{"formula": "tetragonal U2W", "sg": "I4/mmm", "case": "(100) facet, thickness t = 8.5 Å", "xc": "r2SCAN", "average nearest-neighbor distance ⟨d_NN⟩ [Å]": 2.716, "vertical distance between the film's topmost and bottommost nuclei [Å]": 6.550, "minimum distance between any two atoms [Å]": 2.608}
{"formula": "triclinic LaSeO3F", "sg": "P-1", "xc": "r2SCAN", "lattice parameter along the a axis [Å]": 4.693, "unit-cell edge length b [Å]": 6.799, "unit-cell edge length c [Å]": 7.403, "crystal density [g/cm^3]": 4.048, "average nearest-neighbor distance ⟨d_NN⟩ [Å]": 1.911, "minimum distance between any two atoms [Å]": 1.672}
{"formula": "tetragonal Ba12Al2Zn", "sg": "I4/m", "xc": "HSE06", "average volume per atom [Å³/atom]": 53}
{"formula": "monoclinic In4Al2NP5", "sg": "Pm", "case": "Ge at the P position (site 4 of 5), 1 of 10 replaced", "xc": "r²SCAN+D3(BJ)-ATM", "remark": "doubtful: the moment doesn't fit the electron count, so bands are partly filled on this k-mesh", "total spin moment m_s of the cell [μ_B]": 0.639, "maximum atom-resolved spin moment [μ_B]": 0.148}
{"formula": "tetragonal Ti3Au5", "sg": "P4/mmm", "case": "(110) facet, thickness t = 7.2 Å", "xc": "HSE06", "mean density of states in a window of roughly ±0.2 eV centred on E_F [states/eV per atom]": 0.356, "spin polarization near the Fermi level [%]": -1.37, "maximum atom-resolved spin moment [μ_B]": 1.348}
{"formula": "monoclinic Y2Zr2N3", "sg": "C2/m", "case": "(001) facet, thickness t = 16.6 Å", "xc": "LDA", "work function Φ [eV]": 3.7}
{"formula": "hexagonal ZrRhAs", "sg": "P-62m", "case": "(10-10) facet, thickness t = 22.9 Å", "xc": "r2SCAN", "remark": "doubtful: the cell's symmetry or starting geometry may have kept it from a lower structure", "mean density of states in a window of roughly ±0.2 eV centred on E_F [states/eV per atom]": 0.450}
{"formula": "tetragonal ordered Hf0.5Zr0.5O2", "sg": "I4_1md", "case": "Ta at the Hf position, 1 of 4 replaced", "xc": "HSE06", "remark": "doubtful", "ΔE_sub [eV]": 3.4}
{"formula": "monoclinic KMgSbBr4Cl2", "sg": "C2", "xc": "PET-OMat-S (machine-learned potential)", "polycrystalline shear wave velocity [km s⁻¹]": 1.316, "Θ_D (elastic) [K]": 134.9}
{"formula": "tetragonal AuAg2", "sg": "I4/mmm", "case": "neutral Au vacancy, 27-atom simulation cell, Au-rich chemical potentials", "xc": "PET-MAD-S 1.6 (machine-learned potential)", "defect formation enthalpy ΔH_f [eV]": 0.8}
{"formula": "Li3Ca3Zn5Sn", "sg": "Imm2", "xc": "SG4", "formation energy per atom [eV atom⁻¹]": -0.2}
{"formula": "monoclinic VPd2NiGe2", "sg": "P2_1/m", "case": "(100) facet, thickness t = 18.6 Å", "xc": "PBEsol", "calculated band-gap energy [eV]": 0.0}